Calculated properties

amorphous In-Ga-Zn oxide (In:Ga:Zn = 3:1:1), O atom (neighbours In at 2.12 Å (which has 6 O), In at 2.14 Å (6 O), In at 2.18 Å (5 O), In at 2.28 Å (4 O); 3.66 Å from the defect) at an O vacancy (charge 0; the missing O was bonded to 3 In; nearest metals In at 1.7 Å, In at 2.0 Å, In at 2.6 Å, Zn at 3.3 Å and In at 3.6 Å); r2SCAN ΔSCF (remark: not checked against measurements; a learned potential made the glass); E_B(O 1s) − ⟨E_B(O 1s, defect-free film)⟩ -0.42 eV
otherwise H-terminated Si(110), band of the Si-H stretch of SiH bonded to Ge and two Si (one mode per cell) at the reacting site before the step Cl* + H* → HCl(g) (at two bonded surface atoms (Ge-Cl and Ge-H)), 1.3 nm² cell; GGA-PBEsol (remark: not checked against measurements; rough, from few k-points); IR band intensity per simulation cell (sum over both field directions parallel to the surface) 58 km/mol
monoclinic HfO2, N_{O}–N_{O} center, charge +2, at a 3-fold site of O, C1 symmetry, local vibrational mode: the only one, mainly a stretch of N-N; r2SCAN meta-GGA (remark: the ground state's spin is unsure); mode kinetic energy fraction on the second of the defect's two N atoms 0.50; KE(N)/KE(mode) for one of the defect's two N atoms 0.50
transfer of one hydrogen atom from adsorbed AlH(N(CH3)2) to the Al/Co-terminated CoAl(110) surface (leaving adsorbed Al(N(CH3)2)); r2SCAN+rVV10//rev-vdW-DF2 (remark: the same calculation in rev-vdW-DF2 missed its lab check; the slab's lower magnetic state isn't used); intrinsic activation energy of the surface step, from the adsorbed reactant 0.04 eV
PH3 on a Ge(100)-(2×1) slab whose dimer atoms each carry one Cl, coverage 0.78 per nm², intact; r2SCAN+rVV10 (remark: not checked against measurements); adsorption energy (negative if bound) -0.15 eV
P2 adsorbed on RhSi(011) (MnP type, b < a < c setting) with Si termination; r2SCAN+rVV10//rev-vdW-DF2 (remark: the same calculation in rev-vdW-DF2 missed its lab check); reaction energy of formation from gaseous PH3 and gaseous H2 -1.56 eV
amorphous-phase Ga2O3, Ga atom (bonded to 4 O; 3.99 Å from the defect) at interstitial H (charge +1; as a hydroxyl; nearest metals Ga at 2.3 Å, Ga at 2.4 Å, Ga at 2.4 Å, Ga at 2.8 Å and Ga at 3.0 Å); HSE06 on r2SCAN geometries (remark: such values missed their lab check; a learned potential made the glass); ⁷¹Ga C_Q -17.6 MHz
Si substituting for Ni at the Σ9 (221)[1-10] symmetric tilt grain boundary in CsCl-type NiAl, one solute atom per 0.74 nm²; r2SCAN meta-GGA (remark: not checked against measurements; the cut leaves faces that lie above the crystal's plain ones); ΔW_sep per solute atom (Rice-Wang), solute at the most stable site of either fracture surface, negative for embrittlement -1.16 eV; W_sep(segregated) − W_sep(clean), solute at the lowest-energy site on either fracture surface -0.25 J/m²; free-surface segregation energy ΔE_seg^FS in NiAl, relative to the solute on a substitutional bulk site, for the most stable site on either fracture surface (negative = segregation favored) -2.92 eV
SiHI3* → SiI3* + H* on C49 TiSi2(021) (Si-terminated, a < c < b setting); r2SCAN+rVV10//rev-vdW-DF2 (remark: the same calculation in rev-vdW-DF2 missed its lab check); intrinsic activation energy of the surface step, from the adsorbed reactant 0.06 eV; E_TS − E(gas-phase reactant) -0.49 eV
Ru-Al compound RuAl (Pm-3m), Cr substituting for Al at the (112) antiphase boundary, with a shift of 1/2[11-1], after sliding sideways from the ideal structure; r2SCAN meta-GGA (remark: this method probably overstates the magnetism); μ(Cr) at the nearest site to the fault plane 2.09 Bohr magnetons; μ(Cr) far from the fault 2.01 Bohr magnetons
the gas-phase dissociative ionization e⁻ + BBr3(NCMe) → BBr2(NCMe)⁺ + Br + 2 e⁻, NCMe: acetonitrile; r2SCAN-D4//ωB97X-D3(BJ) (remark: not checked against measurements); minimum energy thermochemically required for the reaction at 0 K 9.25 eV
transition state in the aqueous cleavage of the Si-O bond of Si(SiH3)3-OH (a cluster model of silicon) by H3PO4, 3 further explicit waters, etchant at 1 mol/L, direct path with no adduct; at this point: Si-O forms, Si-O breaks and H transfer; ωB97M-V/SMD//B3LYP-D4; Si-O Wiberg bond order (bond to the leaving group) 0.50; IAO charge on the central Si atom 0.44 e; IAO-derived partial atomic charge on the O being displaced -0.79 e; Wiberg index of the developing Si···O bond 0.21
oxygen vacancy (V_O) in amorphous indium gallium zinc oxide with In:Ga:Zn = 10:1:1, mean over 4 sites with 2 In + 1 Ga around the O site, Fermi level at the conduction band minimum, against ½O2; HSE06 hybrid DFT (remark: a learned potential made the glass; not checked against measurements; some of its traps are shallow in r2SCAN, and may ionise in a larger cell); energy required to form the defect in charge state 0 3.37 eV
amorphous Al2O3 with 7.2 OH per nm², reaction CF3COOH → O2CCF3* + H*, 1.11 nm² cell, gas at 10 Pa; transition-state theory on optB88-vdW//r2SCAN+rVV10 (remark: r2SCAN+rVV10 missed its lab check on sticking probabilities; one patch of a glass that a learned potential made; other bonds change too; the product can fall back, so it assumes a further step that takes 1 s; the product is barely a minimum; the slab has a lower form; with estimated vibrations); log10(r_net / s⁻¹) per site at 150 °C, competing reactions neglected -2.4; log10(r_net / s⁻¹) per site at 250 °C, competing reactions neglected -2.9; log10(r_net / s⁻¹) per site at 350 °C, competing reactions neglected -4.7; log10(r_net / s⁻¹) per site at 450 °C, competing reactions neglected -6.0
bare Mo(110) versus amorphous Si3N4 with 4.3 NH2 and 4.3 NH per nm², initial uptake of Mo(CO)6 after the inhibitor benzotriazole (100 Pa; a layer with a one-molecule gap in each cell wherever it stays), precursor at 10 Pa; transition-state theory on r2SCAN+rVV10 (no better than guessing on published processes) (remark: this method missed its lab check on sticking probabilities; first steps on ideal surfaces, not a film's selectivity; one patch of a glass that a learned potential made; the slab has a lower form; this approach missed its lab check on selectivity; uptake on Mo(110) may be too high; uptake on Si3N4 may be too high); orders of magnitude by which uptake on Mo(110) is faster than on Si3N4 at 150 °C 13.4; orders of magnitude by which uptake on Mo(110) is faster than on Si3N4 at 250 °C 11.6; orders of magnitude by which uptake on Mo(110) is faster than on Si3N4 at 350 °C 10.3
Pt-Ga compound Pt2Ga (Pmma), r2SCAN structure, axes b < c < a; r2SCAN with spin–orbit coupling; ⟨v_F⟩ 2.89 ×10⁵ m/s
[ZrF(OH)4(H2O)]- in aqueous media, octahedral, singlet; ωB97M-V/SMD//B3LYP-D4 with 12 explicit outer waters; net intrinsic atomic orbital charge of the outer-sphere water molecules -0.27 e
gaseous AlMe3(CO), name: carbonyltrimethylaluminium; ωB97M-V//ωB97X-D3(BJ); C 2p contribution to the orbital occupied by the extra electron at the optimized anion geometry 64 %; O 2p contribution to the orbital occupied by the extra electron at the optimized anion geometry 26 %; contribution from outside the free atoms' occupied shells to the extra electron's orbital in the optimised anion 6 %; RMS radius of the excess-electron orbital in the relaxed anion 1.6 Å
Rh on Ta's site in amorphous Ta50C25N25, mean over sites; r2SCAN meta-GGA (remark: not checked against measurements; a learned potential made the glass; some hops end in hardly any well; sites were chosen for an easy hop of the host's atom); activation barrier for a jump into an adjacent vacant Ta site 0.56 eV; vacancy-hop activation energy relative to Ta self-diffusion (migration barrier difference minus binding energy) -0.17 eV
uncovered (111) face of iridium, C atom (bonded to H and 2 C, and to Ir of the surface) of intact adsorbed acetylacetone (enol), coverage 0.98 per nm²; r2SCAN on r2SCAN+rVV10 geometries; ground-state partial charge on C from Bader analysis -0.07 e; Q_Bader of C (final state, incl. core-hole charge) -1.14 e; extra electrons in the adsorbate's Bader volumes with the core hole relative to the ground state (overestimate of charge transfer) 0.85
wurtzite ZnO (P63mc), Li_{Zn}–V_{Zn} center, charge -2, spin 1/2, about C1 symmetry, nucleus: O with 3 Zn at 1.93 to 1.94 Å and 1 Li at 1.96 Å, 2.95 Å from the atom with the most spin; HSE06 hybrid DFT; ¹⁷O A-tensor eigenvalue of smallest magnitude -1.71 MHz; oxygen-17 hyperfine interaction tensor eigenvalue with the middle absolute value -1.86 MHz; largest-magnitude principal value of the ¹⁷O hyperfine tensor -15.7 MHz; core-polarization contribution to the ¹⁷O isotropic hyperfine coupling constant 3.70 MHz
wurtzite GaN with Ca on 25% of the cation sites and Si on 25% of the cation sites, stress-free, one quasi-random Ga24Ca12Si12N48 cell; HSE06 hybrid DFT (remark: the same calculation in r2SCAN+rVV10 missed its lab check); high-frequency dielectric constant perpendicular to the c axis 4.91; ε∞ (E ∥ c) 4.96
ordered Hf0.5Zr0.5O2 (Pc), Y_{Zr}–V_{O} center, polar orthorhombic phase, Hf and Zr in alternate (001) planes, charge +1, on the O site with 2 Zr at 2.04 to 2.16 Å and 1 Hf at 2.13 Å; r2SCAN meta-GGA (remark: such values missed their lab check, which had only other elements); Zr 3d initial-state CLS (binding-energy scale, perfect-crystal reference) of one atom at a distance of 3.1 Å from the defect centre 0.08 eV
Ar + Ru system (two neutral atoms in free space), lowest electronic state found; scalar-relativistic r2SCAN; energy difference ΔE between the second-lowest and lowest electronic configurations found at a separation of 0.25 Å 0.80 eV; energy difference ΔE between the second-lowest and lowest electronic configurations found at a separation of 0.3 Å 0.08 eV; energy difference ΔE between the second-lowest and lowest electronic configurations found at a separation of 0.35 Å 0.18 eV; energy difference ΔE between the second-lowest and lowest electronic configurations found at a separation of 0.4 Å 0.03 eV; energy difference ΔE between the second-lowest and lowest electronic configurations found at a separation of 0.9 Å 0.94 eV; energy difference ΔE between the second-lowest and lowest electronic configurations found at a separation of 1 Å 0.07 eV
gaseous Ni(OAc), name: (acetato)nickel; r2SCAN-D4//ωB97X-D3(BJ) (remark: not checked against measurements); vertical ionisation energy (VIE) 7.90 eV; ionization energy (adiabatic) 7.73 eV
β-Si3N4, Al_{Si}, charge 0, spin 1/2, about Cs symmetry, nucleus: Si with 4 N at 1.73 to 1.74 Å, 4.25 Å from the atom with the most spin, mean of 2 alike; PBEsol on HSE06 geometries (remark: the isotropic part lacks core polarization); isotropic hyperfine interaction with the ²⁹Si nucleus 1.73 MHz; axial component b of the ²⁹Si hyperfine tensor (A∥ = a + 2b) -0.10 MHz
clean (110) facet of W, reaction Hf(MeCp)2Me(OMe) → Hf(MeCp)2(OMe)* + Me* (Hf(MeCp)2Me(OMe) = methoxo(methyl)bis(methylcyclopentadienyl)hafnium) at a full inhibitor layer of acetylacetone (enol) (bound by Hacac → C5H7O2* + ½ H2; 2.7 per nm²), less one molecule per cell,, 1.48 nm² cell; rev-vdW-DF2//r2SCAN+rVV10 (remark: not checked against measurements); reaction energy with the products still adsorbed, referenced to the separated reactants -0.13 eV
gas-phase ligand-exchange reaction VOCl3 + Si2H6 → VH(O)Cl2 + SiH3SiH2Cl; ωB97M-V//ωB97X-D3(BJ) (remark: not checked against measurements); 298 K activation enthalpy for the singlet channel measured from the separated-reactant asymptote 95.2 kJ/mol
Cu + W system (two neutral atoms in free space), lowest electronic state found, spin-unrestricted; scalar-relativistic r2SCAN; N_α − N_β at R = 1.4 Å 5; N_α − N_β at R = 1.5 Å 5; N_α − N_β at R = 1.6 Å 5; N_α − N_β at R = 1.8 Å 5; N_α − N_β at R = 2 Å 5; N_α − N_β at R = 2.2 Å 5
wurtzite CuI, 180° domain wall, (10-10) wall plane, the zigzag inversion boundary IDB*, at -3% biaxial strain across the polar axis; r2SCAN+rVV10 (remark: this method missed its lab check); expansion normal to the domain wall -27 pm
gas-phase silylation Si(CH3)3(N(CH3)2) + Si2H6 → CH3Si(CH3)2SiH3 + SiH3N(CH3)2; ωB97X-D3(BJ); Si-Si distance (new bond in the first product) 2.33 Å; Si-Si Mayer bond order (new bond in the first product) 0.93; q_Hirshfeld(Si) at the reaction site in the first product 0.29 e; new Si–N bond length in the second product 1.72 Å; MBO of the newly formed Si–N bond in product 2 1.11; Hirshfeld atomic charge of Si in the second reaction product 0.34 e
an isolated pair of neutral Pd and Lu atoms, lowest electronic state found, relative to the separate atoms; scalar-relativistic CCSD(T) (remark: not checked against measurements); pair interaction energy at an interatomic distance of 0.45 Å 5140.4 eV; pair interaction energy at an interatomic distance of 0.9 Å 366.3 eV; pair interaction energy at an interatomic distance of 1 Å 218.8 eV; pair interaction energy at an interatomic distance of 1.1 Å 133.1 eV; pair interaction energy at an interatomic distance of 1.2 Å 81.65 eV; pair interaction energy at an interatomic distance of 1.3 Å 49.93 eV